First-principles data

[a dielectric-dependent hybrid with spin–orbit coupling] interface of LaScO3 with La0.5Bi0.5LuO3, (001) orientation, at the in-plane lattice constant of La0.5Bi0.5LuO3 (remark: this method failed a lab check: barrier for electrons): CBO (La0.5Bi0.5LuO3 relative to LaScO3) = -1.305 eV
[HSE06 with spin–orbit coupling] GaSb/Hg0.125Mg0.875Se on GaSb(110) (remark: this method failed a lab check: barrier for electrons): CBO (Hg0.125Mg0.875Se relative to GaSb) = -0.217 eV
[a dielectric-dependent hybrid with spin–orbit coupling] interface of Sr0.5Pb0.5SnO3 with Ba0.5Sr0.5Hf0.75Ti0.25O3, (001) orientation, at the in-plane lattice constant of Sr0.5Pb0.5SnO3 (remark: this method failed a lab check: barrier for electrons): CBO (Ba0.5Sr0.5Hf0.75Ti0.25O3 relative to Sr0.5Pb0.5SnO3) = 0.684 eV
[HSE06 with spin–orbit coupling] interface of Al0.4375Ga0.5625Sb with Al0.875Ga0.125Sb, (001) orientation, at the in-plane lattice constant of InAs: CBO (Al0.875Ga0.125Sb relative to Al0.4375Ga0.5625Sb) = 0.047 eV, VBO (Al0.4375Ga0.5625Sb relative to Al0.875Ga0.125Sb) = 0.198 eV, calculated energy gap of Al0.4375Ga0.5625Sb = 1.113 eV, calculated energy gap of Al0.875Ga0.125Sb = 1.358 eV
[HSE06 with spin–orbit coupling] interface of Al0.75Ga0.25As0.1875P0.625Sb0.1875 with Si0.125Ge0.875, (110) orientation, at the in-plane lattice constant of GaAs (remark: this method failed a lab check: barrier for electrons): CBO (Si0.125Ge0.875 relative to Al0.75Ga0.25As0.1875P0.625Sb0.1875) = 0.008 eV
[HSE06 with spin–orbit coupling] interface of GaAs with Al0.375Ga0.625As, (001) orientation, at the in-plane lattice constant of GaAs0.375P0.625: CBO (Al0.375Ga0.625As relative to GaAs) = 0.062 eV, VBO (GaAs relative to Al0.375Ga0.625As) = 0.228 eV, calculated energy gap of GaAs = 1.428 eV, calculated energy gap of Al0.375Ga0.625As = 1.718 eV
[HSE06 with spin–orbit coupling] In0.5Ga0.5Sb/In0.6875Ga0.3125Sb on In0.6875Ga0.3125Sb(001): CBO (In0.6875Ga0.3125Sb relative to In0.5Ga0.5Sb) = -0.039 eV, VBO (In0.5Ga0.5Sb relative to In0.6875Ga0.3125Sb) = 0.033 eV, calculated energy gap of In0.5Ga0.5Sb = 0.102 eV, calculated energy gap of In0.6875Ga0.3125Sb = 0.096 eV
[HSE06 with spin–orbit coupling] interface of Al0.4375Ga0.5625As with Al0.875Ga0.125As0.75P0.25, (001) orientation, at the in-plane lattice constant of GaAs: CBO (Al0.875Ga0.125As0.75P0.25 relative to Al0.4375Ga0.5625As) = -0.324 eV, VBO (Al0.4375Ga0.5625As relative to Al0.875Ga0.125As0.75P0.25) = 0.340 eV, calculated energy gap of Al0.4375Ga0.5625As = 1.916 eV, calculated energy gap of Al0.875Ga0.125As0.75P0.25 = 1.932 eV
[HSE06 with spin–orbit coupling] GaAs0.1875Sb0.8125/InAs on GaSb(001): CBO (InAs relative to GaAs0.1875Sb0.8125) = -0.632 eV, VBO (GaAs0.1875Sb0.8125 relative to InAs) = 0.523 eV, calculated energy gap of GaAs0.1875Sb0.8125 = 0.371 eV, calculated energy gap of InAs = 0.263 eV
[HSE06 with spin–orbit coupling] interface of Ge with Si0.75Ge0.25, (001) orientation, at the in-plane lattice constant of Ge: CBO (Si0.75Ge0.25 relative to Ge) = -0.575 eV, VBO (Ge relative to Si0.75Ge0.25) = 0.396 eV, calculated energy gap of Ge = 0.716 eV, calculated energy gap of Si0.75Ge0.25 = 0.537 eV
[HSE06 with spin–orbit coupling] interface of Al0.0625Ga0.9375Sb with Al0.75Ga0.25Sb, (001) orientation, at the in-plane lattice constant of Al0.6875Ga0.3125Sb: CBO (Al0.75Ga0.25Sb relative to Al0.0625Ga0.9375Sb) = 0.501 eV, VBO (Al0.0625Ga0.9375Sb relative to Al0.75Ga0.25Sb) = 0.344 eV, calculated energy gap of Al0.0625Ga0.9375Sb = 0.566 eV, calculated energy gap of Al0.75Ga0.25Sb = 1.411 eV
[a dielectric-dependent hybrid with spin–orbit coupling] interface of β-Al0.75Ga1.25O3 with β-AlGaO3, (−201) orientation, at the in-plane lattice constant of β-AlGaO3: CBO (β-AlGaO3 relative to β-Al0.75Ga1.25O3) = 0.267 eV, calculated energy gap of β-Al0.75Ga1.25O3 = 5.993 eV, calculated energy gap of β-AlGaO3 = 6.335 eV
[HSE06 with spin–orbit coupling] interface of GaAs with AlAs0.3125P0.5Sb0.1875, (110) orientation, at the in-plane lattice constant of GaAs: CBO (AlAs0.3125P0.5Sb0.1875 relative to GaAs) = -0.084 eV, VBO (GaAs relative to AlAs0.3125P0.5Sb0.1875) = 0.389 eV, calculated energy gap of GaAs = 1.304 eV, calculated energy gap of AlAs0.3125P0.5Sb0.1875 = 1.609 eV
[a dielectric-dependent hybrid with spin–orbit coupling] NaTaO3/LaAl0.5In0.5O3 on LaGaO3(001) (remark: this method failed a lab check: barrier for electrons): CBO (LaAl0.5In0.5O3 relative to NaTaO3) = 2.283 eV
[HSE06 with spin–orbit coupling] interface of Hg0.1875Cd0.75Mg0.0625Te with Hg0.6875Zn0.3125Te, (001) orientation, at the in-plane lattice constant of CdTe: CBO (Hg0.6875Zn0.3125Te relative to Hg0.1875Cd0.75Mg0.0625Te) = -0.497 eV, VBO (Hg0.1875Cd0.75Mg0.0625Te relative to Hg0.6875Zn0.3125Te) = -0.336 eV, calculated energy gap of Hg0.1875Cd0.75Mg0.0625Te = 1.009 eV, calculated energy gap of Hg0.6875Zn0.3125Te = 0.176 eV
[a dielectric-dependent hybrid with spin–orbit coupling] interface of BaTiO3 with Sr0.5Pb0.5Zr0.25Sn0.75O3, (001) orientation, at the in-plane lattice constant of BaTiO3 (remark: this method failed a lab check: barrier for electrons): CBO (Sr0.5Pb0.5Zr0.25Sn0.75O3 relative to BaTiO3) = 1.414 eV
[HSE06 with spin–orbit coupling] Si0.5Ge0.5/Si on Si0.75Ge0.25(001): CBO (Si relative to Si0.5Ge0.5) = -0.338 eV, VBO (Si0.5Ge0.5 relative to Si) = 0.397 eV, calculated energy gap of Si0.5Ge0.5 = 0.902 eV, calculated energy gap of Si = 0.961 eV [lab value: the interface of Si with Si0.5Ge0.5: conduction band offset 130 meV, or 0.13 eV (Si0.5Ge0.5's edge is the higher, film, strained, on Si0.75Ge0.25 buffer, error 60 meV, in situ x-ray photoemission), valence band offset 360 meV (Si0.5Ge0.5's edge is the higher, film, strained, on unstrained Si (y = 0), error 60 meV, in situ x-ray photoemission)]
[HSE06 with spin–orbit coupling] interface of In0.5625Al0.4375P with In0.375Ga0.625P, (001) orientation, at the in-plane lattice constant of GaAs: CBO (In0.375Ga0.625P relative to In0.5625Al0.4375P) = -0.005 eV, VBO (In0.5625Al0.4375P relative to In0.375Ga0.625P) = -0.247 eV, calculated energy gap of In0.5625Al0.4375P = 2.203 eV, calculated energy gap of In0.375Ga0.625P = 1.951 eV
[HSE06 with spin–orbit coupling] interface of In0.8125Ga0.1875P with InP, (001) orientation, at the in-plane lattice constant of InP: CBO (InP relative to In0.8125Ga0.1875P) = -0.055 eV, VBO (In0.8125Ga0.1875P relative to InP) = 0.071 eV, calculated energy gap of In0.8125Ga0.1875P = 1.368 eV, calculated energy gap of InP = 1.384 eV
[HSE06 with spin–orbit coupling] interface of Hg0.5Mg0.5S0.5625Se0.4375 with Cd0.1875Mg0.8125S0.75Te0.25, (001) orientation, at the in-plane lattice constant of InP: CBO (Cd0.1875Mg0.8125S0.75Te0.25 relative to Hg0.5Mg0.5S0.5625Se0.4375) = 1.121 eV, VBO (Hg0.5Mg0.5S0.5625Se0.4375 relative to Cd0.1875Mg0.8125S0.75Te0.25) = -0.179 eV, calculated energy gap of Hg0.5Mg0.5S0.5625Se0.4375 = 1.735 eV, calculated energy gap of Cd0.1875Mg0.8125S0.75Te0.25 = 2.677 eV
[HSE06 with spin–orbit coupling] interface of In0.625Al0.375P with Al0.1875Ga0.8125As0.875P0.125, (001) orientation, at the in-plane lattice constant of GaAs: CBO (Al0.1875Ga0.8125As0.875P0.125 relative to In0.625Al0.375P) = -0.078 eV, VBO (In0.625Al0.375P relative to Al0.1875Ga0.8125As0.875P0.125) = -0.472 eV, calculated energy gap of In0.625Al0.375P = 2.185 eV, calculated energy gap of Al0.1875Ga0.8125As0.875P0.125 = 1.635 eV
[a dielectric-dependent hybrid with spin–orbit coupling] Ca0.5Pb0.5SnO3/LaGaO3 on BaTiO3(001) (remark: this method failed a lab check: barrier for electrons): CBO (LaGaO3 relative to Ca0.5Pb0.5SnO3) = 1.243 eV
[HSE06 with spin–orbit coupling] interface of In0.3125Al0.6875As with InP, (001) orientation, at the in-plane lattice constant of InP: CBO (InP relative to In0.3125Al0.6875As) = -0.489 eV, VBO (In0.3125Al0.6875As relative to InP) = 0.164 eV, calculated energy gap of In0.3125Al0.6875As = 1.709 eV, calculated energy gap of InP = 1.384 eV
[HSE06 with spin–orbit coupling] interface of ZnS0.5Te0.5 with In0.3125Ga0.6875As, (110) orientation, at the in-plane lattice constant of In0.3125Ga0.6875As (remark: this method failed a lab check: barrier for electrons): CBO (In0.3125Ga0.6875As relative to ZnS0.5Te0.5) = -0.759 eV